Calculated properties

Task: estimate the rev-vdW-DF2//r2SCAN+rVV10 result for TaCl5 adsorbed on a full inhibitor layer of aniline (bound by aniline → C6H6N* + ½ H2; 1.9 per nm²), less one molecule per cell, on clean (0001) surface of ruthenium (1.57 nm² surface unit cell) (remark: not checked against measurements).
Answer: non-dissociative adsorption energy (negative if bound) -3.56 eV

Task: estimate the r2SCAN+rVV10 result for the reaction aniline → NHPh* + H* (by N-H scission) on bare WC(0001), ending in W (0.88 nm² cell).
Answer: N–H separation at the saddle point for the bond that breaks 1.42 Å, lower bound on the imaginary frequency along the reaction coordinate at the transition state 1421 cm⁻¹ and ZPE correction to ETS (reference: separated reactants) -0.27 eV

Q: What does LAK on r2SCAN geometries give for an O atom (bonded to 2 In and 1 Zn; 3.33 Å from the defect) at an O vacancy holding one H (charge +1; as H on metal; the missing O was bonded to 1 In, 1 Ga and 2 Zn; nearest metals In at 1.9 Å, Zn at 2.0 Å, Zn at 2.1 Å, Ga at 2.2 Å and Ga at 3.6 Å) in amorphous In-Ga-Zn oxide (In:Ga:Zn = 2:1:1) (remark: such values missed their lab check; a learned potential made the glass)?
A: The ¹⁷O quadrupole coupling constant (C_Q) is 4.22 MHz.

Task: estimate the transition-state theory on r2SCAN-D4//PBE0-D3(BJ) with Lindemann falloff result for the gas-phase reaction Pt(acac)2 → Pt(acac)(CH3) + CH3C(O)CHCO (acac: acetylacetonate) (remark: the same calculation in ωB97M-V missed its lab check on main-group rates; the saddle lies below the separated products; a bond opens before this saddle, over an unknown barrier).
Answer: log10(k_max / s⁻¹) at 300 °C in 100 Pa N2, with k_max an upper bound on the rate constant -5.8

Q: What does r2SCAN on PBEsol geometries give for Al on Rh's site at the 1/2⟨110⟩ 60° dislocation in Rh (space group Fm-3m) (Burgers vector 1/2⟨110⟩, line along ⟨110⟩, glide plane (111), one defect per 8.0 Å of line) (remark: this method missed its lab check in other metals)?
A: The binding energy to the dislocation (positive = attractive) is 0.20 eV.

Q: What does RPBE give for an interstitial F atom (F_i) in cubic nickel (space group Fm-3m) (ferromagnetic phase, F at its ground-state site, 4 Ni in its first shell)?
A: The energy quantum of the softest of the three localised fluorine vibrations with the host held fixed is 53 meV, the intermediate ħω of the three localized F modes in a rigid host lattice is 53 meV and the highest vibrational mode energy ħω of F (host atoms fixed) is 53 meV.

Q: What does TASK give for an N vacancy near the Si3N4/GaN interface, polar faces of GaN (1.5 Å into amorphous Si3N4 from interface 1 (Ga face, (0001), of GaN), site bonded to 1 Ga + 2 Si) (remark: one site in one model; a metastable level in HSE06; the defect moves or rebonds away from this site; the same calculation in HSE06 missed its lab check)?
A: The (+1/0) charge transition level above the VBM of GaN is 2.08 eV and the (0/-1) charge transition level above the VBM of GaN is 1.32 eV.

Task: estimate the PBEsol on r2SCAN geometries result for the coherent twin boundary on (111) in GaAs (space group F-43m) (a rotation twin, with 10×10²⁰ free electrons per cm³) (remark: not checked against measurements).
Answer: fault energy per unit area 16.5 mJ/m²

Task: estimate the hybrid DFT (HSE06) result for the vacancy–N complex (V_C–N_C) in beta-silicon carbide (most stable configuration on the diffusion path) (remark: a rival form or path lies close; the pair may not be bound; not checked against measurements).
Answer: relaxation volume in charge state +2 with the Fermi level at the valence band maximum -4.1 Å³ and trace of the relaxation volume tensor for q = +2, EF at the CBM -5.0 Å³

Task: estimate the rev-vdW-DF2 result for Sb3 cluster adsorbed on clean AlN(10-10) (most stable structure located, not reacted with the substrate) (remark: the same calculation in r2SCAN+rVV10 missed its lab check).
Answer: island binding energy per atom with respect to well-separated adatoms (> 0 if bound) 0.73 eV, dissociation energy for loss of one atom as an isolated adatom 0.64 eV and Eb = (E_slab + n E_atom − E_cluster/slab)/n 3.11 eV

Task: estimate the DFT-PBEsol result for B impurity at the coincidence-matched Ir(111)/Ta(110) (bcc) heterointerface (1 solute per 0.77 nm², 6:5 surface unit cell match, twist angle 19.5°, Ta strain 0.8% and -1.3%) (remark: the same calculation in r2SCAN missed its lab check; an idealized interface, with no sites tried inside the Ta; the conductor would break within itself first).
Answer: Rice-Wang strengthening energy per solute atom (positive = strengthening, negative = embrittling), solute remaining on the Ir surface -0.54 eV

Task: estimate the PBEsol (partly with r2SCAN force constants) + T-matrix and Boltzmann transport result for Si-site W (W_Si) in zincblende Ge0.5Si0.5 (space group F-43m) (chemically ordered model, uncharged defects at 1E20/cm³, 2 unpaired e⁻ per defect) (remark: the same calculation in r2SCAN missed its lab check; leaves out scattering by the defect's spin or reorientation; from a small supercell, whose images affect the defect strongly; the real, disordered material conducts heat much less well).
Answer: LTC at room temperature with a 20 nm boundary MFP 6.72 W m⁻¹ K⁻¹, LTC at room temperature with a 100 nm boundary MFP 12.3 W m⁻¹ K⁻¹ and LTC at room temperature with a 1000 nm boundary MFP 19.1 W m⁻¹ K⁻¹

Q: What does PBEsol on HSE06 geometries give for Fe on Ti's site in rutile TiO2 (space group P42/mnm) (charge +2, spin 2, about Cs symmetry, nucleus: Fe with 6 O at 1.76 to 1.91 Å, part of the defect and with the most spin)?
A: The Voronoi spin population of the atom is 2.173 electrons.

Q: What does RPBE on rescaled r2SCAN geometries give for tetragonal tantalum phosphide (space group I41md) (remark: not checked against measurements)?
A: The ballistic conductance per cross-sectional area of the bulk crystal for [100] transport at room temperature is 0.0504 ×10¹⁵ S/m².

Task: estimate the B3LYP-D4/C-PCM result for the intermediate in the aqueous cleavage of the Si-Ge bond of SiH2(GeH3)-GeH3 (a cluster model of SiGe) by H3PO4 (3 further explicit waters, etchant at 1 mol/L, direct path with no adduct; at this point: with the bond broken and a new group on the center).
Answer: length of the Si–Ge bond to the leaving group 6.355 Å, interatomic distance between Si and O in the new bond 1.695 Å and bond angle between the newly attached and departing groups 52 deg

Task: estimate the harmonic transition-state theory on RPBE//rev-vdW-DF2 result for the reaction N2* → 2 N* on Si-terminated TaSi2(10-12) (remark: the surface itself rearranges).
Answer: log10(k_rev/s⁻¹) at 300 °C, per site at unit coverages -14.0

Q: What does ωB97M-V//ωB97X-D3(BJ) give for the gas-phase dissociation Se(OH)(OEt)⁺ → Se(OEt)⁺ + OH (remark: not checked against measurements)?
A: The dissociation energy (T = 0 K) is 3.07 eV.

Q: What does r2SCAN+rVV10 give for a gain peak (mostly the rock of CH3 bonded to N; the lower in wavenumber of 2 such) in the infrared difference spectrum (after less before, reacting groups only, field normal to the surface, 20 cm-1 line width) of the step Si-H* + HfCp(NMe2)3 → Si-Hf(C5H5)(NMe2)2* + HNMe2 on H-terminated Si(100)-(2×1) (one H per dimer atom) (1.2 nm² supercell) (remark: not checked against measurements; this method's intensities are noisy on Si and Ge, and weak ones by twofold or more; the product may have lower forms)?
A: The ΔIIR gained per cell (equal-height single line) is 1.8 km/mol.

Task: estimate the optB88-vdW//r2SCAN+rVV10 result for the reaction CH3O3S* + H2O → MeSO3H + OH* at a full inhibitor layer of methanesulfonic acid (bound by MeSO3H + NH2* → CH3SO3* + NH3; 3.4 per nm²) on a-Si3N4 with an areal density of 4.3 per nm² for NH2 and 4.3 per nm² for NH (1.16 nm² surface unit cell) (remark: r2SCAN+rVV10 missed its lab check on layers' densities and losses; its edge-sharing tetrahedra may be unusually reactive; one patch of a glass that a learned potential made; the slab has a lower form).
Answer: activation energy from the adsorbed state 1.70 eV, TS energy relative to separated reactants 1.09 eV, E(adsorbed products) − E(separated reactants) -0.51 eV, reaction energy including product desorption, relative to the separated reactants 0.84 eV, ΔEr for non-interacting reactants going to non-interacting products, with the surface annealed 0.68 eV and product desorption energy 1.36 eV

Task: estimate the RPBE//rev-vdW-DF2 result for scission of PH3* into PH2* and H* on the (011) face of IrSi terminated by Si (axes b < a < c) (remark: not checked against measurements).
Answer: reaction energy for separately adsorbed reactants and products -0.55 eV

Task: estimate the HSE06-D3(BJ)//r2SCAN+rVV10 result for the reaction Hf* + SiCl4(g) → [1 Si in Hf's place]* + HfCl4(g) at a top Hf atom (originally bonded to 6 O) on bare (-111) surface of monoclinic HfO2 (surface unit cell of 1.31 nm²) (remark: not checked against measurements).
Answer: reaction energy ΔE of the surface conversion 1.22 eV

Q: What does DFT (r2SCAN) give for an O atom (bonded to 1 In and 2 Ga; 3.33 Å from the defect) at an O vacancy holding one H (charge -1; as H on metal; the missing O was bonded to 2 In and 1 Zn; nearest metals Zn at 1.7 Å, In at 1.7 Å, In at 2.3 Å, Zn at 3.2 Å and In at 3.3 Å) in reduced-density amorphous InGaZnO4 (ρ = 5.53 g cm⁻³) (remark: not checked against measurements; a learned potential made the glass; metals trap two of the electrons, and in HSE06 such forms are almost never as stable as charge +1; without the cell's charged background, about 0.2 eV higher per unit of positive charge; with the core hole its sign may differ)?
A: The O 1s XPS binding energy shift (initial-state approximation) referenced to the mean of all O sites in the defect-free film is 0.04 eV and the initial-state contribution to the O 1s binding energy shift, referenced to the same atom with no defect present is -0.47 eV.

Task: estimate the optB88-vdW//r2SCAN+rVV10 result for the reaction MoO2Cl2 → MoO2Cl* + Cl* at a full inhibitor layer of ethanol (bound by EtOH → C2H5O* + H*; 5.1 per nm²), less one molecule per cell, on clean (001) surface of C54-TiSi2 (1.57 nm² surface unit cell) (remark: not checked against measurements; other bonds change too; the inhibitors move aside, over an unknown barrier; the slab has a lower form).
Answer: E(adsorbed products) − E(separated reactants) -2.26 eV

Q: What does hybrid DFT (HSE06) give for orthorhombic Pt2Al (space group Pnma) (after r2SCAN structural relaxation, unit cell with b < a < c)?
A: The ballistic-limit conductance per cross-sectional area, current crossing the (001) plane is 0.521 ×10¹⁵ S/m², the ballistic-limit conductance per cross-sectional area, current crossing the (100) plane is 0.344 ×10¹⁵ S/m², the ballistic-limit conductance per cross-sectional area, current crossing the (010) plane is 0.480 ×10¹⁵ S/m², the ballistic-limit conductance per cross-sectional area, current crossing the (110) plane is 0.439 ×10¹⁵ S/m², the ballistic-limit conductance per cross-sectional area, current crossing the (101) plane is 0.410 ×10¹⁵ S/m² and the ballistic-limit conductance per cross-sectional area, current crossing the (011) plane is 0.504 ×10¹⁵ S/m².